First-principles data

Q: What does HISS give for the point defect Fᵢ in monoclinic zirconium dioxide in No. 14 (spin magnetic moments of 1 and 0 μB in charge states 0 and -1, respectively, metastable in charge state 0) (remark: such values missed their lab check)?
A: The emission FWHM at 0 K for electron capture in charge state 0 is 0.67 eV.

Q: What does HSE give for the point defect Rhᵢ in beta-silicon nitride (net magnetization 2 μB (q = +1), 1 μB (q = 0)) (remark: such values missed their lab check)?
A: The emission FWHM at 0 K for electron capture in charge state +1 is 0.54 eV and the FWHM at 0 K of the luminescence from hole capture by a centre of charge 0 is 0.57 eV.

Task: estimate the r²SCAN result for Pd on Si's site in 4H-SiC in P63mc (on the hexagonal site of Si, net spin 1 μB at charge +1 and 2 μB at charge 0) (remark: such values missed their lab check).
Answer: emission FWHM at 0 K for electron capture in charge state +1 0.33 eV and FWHM at 0 K of the luminescence from hole capture by a centre of charge 0 0.32 eV

Q: What does HISS give for C on Si's site in alpha-quartz SiO2 in P3221 (net spin 1 μB at charge -1 and 0 μB at charge -2) (remark: it has rearranged away from the named sites; one charge is never the lowest (negative U); the same atoms are lower as another defect; such values missed their lab check)?
A: The FWHM at 0 K of the luminescence from hole capture by a centre of charge -2 is 0.77 eV.

Task: estimate the r²SCAN result for the point defect Bᵢ in monoclinic hafnia in No. 14 (spin magnetic moments of 1 and 0 μB in charge states +2 and +1, respectively, metastable in charge state +2) (remark: one charge is never the lowest (negative U); such values missed their lab check).
Answer: emission FWHM at 0 K for electron capture in charge state +2 0.54 eV

Q: What does DD-r2SCAN give for the point defect Cu_Ga in β-gallium(III) oxide (Ga site in a shell of 6 O, mean radius 2.00 Å, charge states 0 and -1 with net moments of 2 μB and 1 μB respectively) (remark: the host also self-traps holes; such values missed their lab check)?
A: The FWHM at 0 K of the luminescence from hole capture by a centre of charge -1 is 0.54 eV.

Task: estimate the DD-r2SCAN result for interstitial H in diamond cubic Si in Fd-3m (net spin 0 μB at charge +1 and 1 μB at charge 0) (remark: one charge is never the lowest (negative U); such values missed their lab check).
Answer: emission FWHM at 0 K for electron capture in charge state +1 0.09 eV and FWHM at 0 K of the luminescence from hole capture by a centre of charge 0 0.10 eV

Q: What does DD-r2SCAN give for the point defect Se_O in corundum (aluminum oxide) (net magnetization 1 μB (q = +5), 0 μB (q = +4)) (remark: it has rearranged away from the named sites; an unsure charge correction; such values missed their lab check)?
A: The emission FWHM at 0 K for electron capture in charge state +5 is 0.60 eV.

Task: estimate the HISS result for the (Si_Ga + V_N) complex in hexagonal gallium nitride (spin magnetic moments of 1 and 0 μB in charge states +3 and +2, respectively, metastable in charge state +3) (remark: one charge is never the lowest (negative U); the pair isn't bound at some charges; such values missed their lab check).
Answer: emission FWHM at 0 K for electron capture in charge state +3 0.46 eV

Q: What does r²SCAN give for a vacancy of Ga next to a vacancy of O in InGaZnO4 in P2/m (with its cations ordered, on the O site with 2 Ga + 2 Zn neighbours at a mean 1.99 Å, net spin 1 μB at charge 0 and 0 μB at charge -1) (remark: such values missed their lab check)?
A: The emission FWHM at 0 K for electron capture in charge state 0 is 0.37 eV.

Task: estimate the HISS result for the point defect V_As in zinc blende gallium arsenide in No. 216 (net magnetization 0 μB (q = +3), 1 μB (q = +2)) (remark: one charge is never the lowest (negative U); such values missed their lab check).
Answer: emission FWHM at 0 K for electron capture in charge state +3 0.13 eV

Q: What does DD-r2SCAN give for the point defect Os_C in C (carbon) in No. 227 (net magnetization 0 μB (q = 0), 1 μB (q = -1)) (remark: such values missed their lab check)?
A: The FWHM at 0 K of the luminescence from hole capture by a centre of charge -1 is 0.24 eV.